Simulation summary

Re$_{2}$Al [No. 139] by HSE06 -> calculated band gap E$_{g}$ 0.0 eV
ScPtGe [No. 62], (001) face, 3.7 Å slab by WC -> calculated band gap E$_{g}$ 0.0 eV
ZnSnSiO$_{5}$ [No. 15] by HSE06 -> calculated band gap E$_{g}$ 4.5 eV
Ta$_{2}$VFe [No. 225], (110) face, 10.8 Å slab by HISS -> calculated band gap E$_{g}$ 0.0 eV
TaV$_{2}$Fe$_{3}$ [No. 123], (110) face, 9.9 Å slab by HSE06 -> calculated band gap E$_{g}$ 0.0 eV
Mg5In2Sn2, (001) film, about 12 Å thick (on the ordered crystal's own axes) by HISS -> calculated band gap E$_{g}$ 0.0 eV
RbAgS$_{3}$ [No. 15] by r2SCAN50 -> calculated band gap E$_{g}$ 4.8 eV
TiNbCo2Cu [Pmc21] by HSE06 -> calculated band gap E$_{g}$ 0.0 eV
CaScZnGa [No. 216], (110) face, 7.3 Å slab by r²SCAN -> calculated band gap E$_{g}$ 0.0 eV
HfZr$_{2}$C$_{3}$ [No. 139], (110) face, 9.3 Å slab by r2SCAN+D3(BJ)+SOC -> calculated band gap E$_{g}$ 0.0 eV
Ca$_{3}$Pt$_{3}$NiPd$_{2}$Ge$_{6}$ [No. 22] by HSE12 -> calculated band gap E$_{g}$ 0.0 eV
Mg$_{3}$La$_{2}$Zn$_{3}$ [No. 160], (11$\bar{2}$0) face, 5.0 Å slab by PBEsol -> calculated band gap E$_{g}$ 0.0 eV
Pt$_{2}$SSe$_{3}$ [No. 8], nanosheet, 1-layer by HSE06+D3(BJ) -> calculated band gap E$_{g}$ 2.0 eV
Ti$_{4}$IrRh [No. 123], (110) face, 8.6 Å slab by r²SCAN -> calculated band gap E$_{g}$ 0.0 eV
Sc5GeSeS4 [C2/m] by HSE12s -> calculated band gap E$_{g}$ 0.0 eV
CaMnF6 [C2/m], (100) surface, 11.7 Å film by r²SCAN -> calculated band gap E$_{g}$ 3.0 eV
Nb$_{4}$Mo$_{8}$Ir$_{3}$Rh [No. 8] by HSE06 -> calculated band gap E$_{g}$ 0.0 eV
CsCaSbCl$_{6}$ [No. 149], (11$\bar{2}$0) face, 14.0 Å slab by HSE06 -> calculated band gap E$_{g}$ 4.2 eV
Sr4Pb4S4Te3Se [R3m] by HSE06 -> calculated band gap E$_{g}$ 2.3 eV
BaAuSbSe3 [P21/m] by HSE06 -> calculated band gap E$_{g}$ 0.0 eV
Pd3CuZn [Cmcm], (001) surface, 8.1 Å film by HSE12s -> calculated band gap E$_{g}$ 0.0 eV
Nb$_{2}$IrPd, (110)-cut slab, roughly 8 angstroms thick by HSE06 -> calculated band gap E$_{g}$ 0.0 eV
HgGa$_{4}$P$_{4}$Se [No. 160], (11$\bar{2}$0) face, 7.8 Å slab by HSE06 -> calculated band gap E$_{g}$ 2.1 eV
IrNiSi [No. 216], (110) face, 11.5 Å slab by v2-sregTM -> calculated band gap E$_{g}$ 0.0 eV
La$_{3}$Au$_{2}$As$_{4}$ [No. 12], (010) face, 8.4 Å slab by HSE06 -> calculated band gap E$_{g}$ 0.0 eV
Mg2ZrO4 [C2/m], (010) surface, 6.6 Å film by optB86b-vdW -> calculated band gap E$_{g}$ 3.1 eV
Mg$_{2}$Hg$_{3}$Te$_{4}$Se [No. 119] by HSE06 -> calculated band gap E$_{g}$ 0.7 eV
Ta$_{8}$Pd [No. 139], (100) face, 19.3 Å slab by LDA -> calculated band gap E$_{g}$ 0.0 eV
Cs$_{2}$PoI$_{6}$ [No. 225], (111) face, 13.5 Å slab by PBEsol -> calculated band gap E$_{g}$ 1.5 eV
ScTiPd$_{3}$Au$_{4}$ [No. 8] by HSE06 -> calculated band gap E$_{g}$ 0.0 eV
In$_{2}$SeS [No. 31], nanosheet, 1-layer by r2SCAN+D3(BJ)-ATM+SOC -> calculated band gap E$_{g}$ 2.1 eV
Mo$_{4}$IrPt$_{2}$Ni [No. 38] by PBEsol -> calculated band gap E$_{g}$ 0.0 eV